Simulation summary

Within mTASK, a (100)-oriented orthorhombic Mn3Al2B2 surface (space group Cmmm, no. 65) (d_slab = 7.1 Å) is found to have a magnetization M of 1.33 μ_B/atom.
La substituting for Ca (4-fold site) in Ca4PdN2 (space group Cmcm) (1 in 16) was studied in mBEEF, where its calculated widest DOS gap near the Fermi level EF equals 0.575 eV and its calculated energy separation between the highest filled and lowest empty states equals 0.000 eV.
Within DFT (PBEsol), tetragonal MnPd4Cu4 (space group I4/mmm, no. 139) is found to have a density of states N(E) averaged over approximately EF ± 0.4 eV of 0.489 states/eV per atom, a near-EF spin polarization of 4.39 % and a largest local spin magnetic moment μ_spin of 3.681 μ_B.
Zirconium replacing vanadium in triclinic Cu3V2O8 (space group P-1, no. 2) (substitution level 1/4) was studied in DFT (PBEsol) (remark: doubtful: two programs disagree under PBEsol), where its near-EF spin polarization equals -14.45 % and its net magnetic moment of the simulation cell (spin only) equals 3.045 μ_B.
Within r2SCAN meta-GGA, palladium replacing aluminum in beta1-Cu3Al (25% Pd doping) is found to have a density of states N(E) averaged over approximately EF ± 0.4 eV of 0.299 states/eV per atom.
Within DFT (PBEsol), rhombohedral Na2ZrTeO6 (space group R-3, no. 148) is found to have an absorption edge at α = 10 μm⁻¹ of 4.078 eV, a R(589 nm) of 13.11 %, an index of refraction at 589 nm of 2.135, an extinction coefficient k at 589 nm of 0.000, an index of refraction at 193 nm of 1.579 and an extinction coefficient k at 193 nm of 1.095.
monoclinic Ag9Cu (space group C2/m, no. 12) was studied in r2SCAN+D3(BJ)-ATM, where its density of states N(E) averaged over approximately EF ± 0.2 eV equals 0.262 states/eV per atom.
Cadmium replacing magnesium (next to 2 Bi and 10 Mg) in hexagonal Mg14MnBi (space group P-6m2, no. 187) (substitution level 1/42) was studied in HSE06 hybrid DFT, where its density of states N(E) averaged over approximately EF ± 0.4 eV equals 0.378 states/eV per atom, its near-EF spin polarization equals -13.96 %, its net magnetic moment of the simulation cell (spin only) equals 13.37 μ_B and its largest local spin magnetic moment μ_spin equals 4.643 μ_B.
Within DD-RSH-CAM, tetragonal Ga2S2Te (space group I4_1md, no. 109) is found to have a calculated widest DOS gap near the Fermi level EF of 3.588 eV and a calculated energy separation between the highest filled and lowest empty states of 3.588 eV.
Within PET-OMat-S+D3(BJ) (machine-learned potential), orthorhombic MgMnTeSe (space group Pmm2, no. 25) is found to have an average volume per atom of 28.2 Å³ per atom.
a (11-20)-oriented rhombohedral CoAg2Al2 surface (space group R3m, no. 160) (d_slab = 5.6 Å) was studied in HSE06 hybrid DFT, where its calculated bandgap energy equals 0.00 eV.
a (001)-oriented orthorhombic CaPdIn2 surface (space group Cmcm, no. 63) (d_slab = 7.7 Å) was studied in vdW-DF3-opt1 (remark: doubtful: it includes the strain energy of another functional's geometry), where its E_surf equals 1.16 J/m2.
Within DFT (PBEsol), Sc2Pt4AlSi (space group Amm2) is found to have a density of states N(E) averaged over approximately EF ± 0.4 eV of 0.333 states/eV per atom.
The (11-20) surface of Ga4N3P (space group R3m) (8.3 Å film) was studied in HSE06 hybrid DFT, where its electron affinity χ equals 3.94 eV.
a (001)-oriented monoclinic V10Mn surface (space group C2/m, no. 12) (d_slab = 4.9 Å) was studied in DFT (PBEsol), where its E_surf equals 3.12 J/m2.
a (11-20)-oriented hexagonal KZnSb surface (space group P6_3/mmc, no. 194) (d_slab = 9.0 Å) was studied in r2SCAN meta-GGA, where its ionization potential (IP) equals 4.05 eV.
Iron replacing manganese in Ni2In-type MnCoGe (8.33% Fe doping) was studied in r2SCAN+rVV10, where its density of states N(E) averaged over approximately EF ± 0.4 eV equals 0.485 states/eV per atom, its near-EF spin polarization equals -12.89 %, its net magnetic moment of the simulation cell (spin only) equals 51.23 μ_B and its largest local spin magnetic moment μ_spin equals 3.663 μ_B.
Within r2SCAN meta-GGA, a (100)-oriented orthorhombic PtSnSe surface (space group Pca2_1, no. 29) (d_slab = 12.5 Å) (remark: doubtful: it includes the strain energy of another functional's geometry) is found to have an E_surf of 1.05 J/m2.
TaSi3C4 (space group P3m1) was studied in TPSS (remark: doubtful: the average over energy may be far from the value at the Fermi level itself, and can even change the other way), where its density of states N(E) averaged over approximately EF ± 0.4 eV equals 0.272 states/eV per atom.
Within r2SCAN+SOC, Ag substituting for Pt in Mg4IrPtAl2 (space group P-6m2) (1 in 4) (remark: doubtful) is found to have a substitutional energy of 2.43 eV.
tetragonal LaIrCoP2 (space group I-4m2, no. 119) was studied in DFT (PBEsol), where its E_f equals -1.02 eV/atom.
Within r2SCAN meta-GGA, Sr2Ni2SnGe3 (space group Cm) is found to have an average volume per atom of 20.9 Å³ per atom.
Within DFT (PBEsol), tetragonal Ti2Fe2RhPtAl2 (space group P-4m2, no. 115) is found to have a density of states N(E) averaged over approximately EF ± 0.4 eV of 0.541 states/eV per atom, a near-EF spin polarization of 38.65 % and a largest local spin magnetic moment μ_spin of 0.739 μ_B.
A neutral missing indium atom (site 1 of 2) in rhombohedral In2Al2BAs5 (space group R3m, no. 160) (40 atoms per supercell) was studied in r2SCAN meta-GGA, where its average outward displacement of the defect's nearest neighbors equals -0.390 Å and its maximum displacement of a host atom from its unrelaxed position equals 0.407 Å.
Within r2SCAN+rVV10, a (10-11)-oriented rhombohedral Ca4Au2Ge surface (space group R-3m, no. 166) (d_slab = 12.9 Å) is found to have an E_vac − EF of 2.80 eV.
Within SOGGA11, Al substituting for Fe in BaFe2C2 (space group I4/mmm) (1 in 10) is found to have a density of states N(E) averaged over approximately EF ± 0.4 eV of 0.677 states/eV per atom.
Within HSE06 hybrid DFT, a (110)-oriented tetragonal TiNbMnRu surface (space group P4mm, no. 99) (d_slab = 15.0 Å) is found to have a density of states N(E) averaged over approximately EF ± 0.2 eV of 0.351 states/eV per atom.
a (100)-oriented monoclinic Hf5C4N surface (space group C2/m, no. 12) (d_slab = 18.7 Å) was studied in HISS (remark: doubtful: it includes the strain energy of another functional's geometry), where its E_surf equals 4.63 J/m2.
Within r2SCAN+D4+SOC, the (010) surface of InGa2Sb3 (space group Cmc21) (11.4 Å film) is found to have an electron affinity χ of 4.14 eV.
Within HISS, Br substituting for Se (site 1 of 6) in a sheet of WMo4S4Se6 (1 in 12) is found to have a calculated widest DOS gap near the Fermi level EF of 1.178 eV and a calculated energy separation between the highest filled and lowest empty states of 0.000 eV.
monoclinic W4MoSi10 (space group C2/m, no. 12) was studied in DFT (PBEsol), where its average volume per atom equals 13.3 Å³ per atom.
Within HSE06 hybrid DFT, a (001)-oriented monoclinic Rb2TcBr2I4 surface (space group C2/m, no. 12) (d_slab = 12.6 Å) is found to have a calculated bandgap energy of 0.00 eV.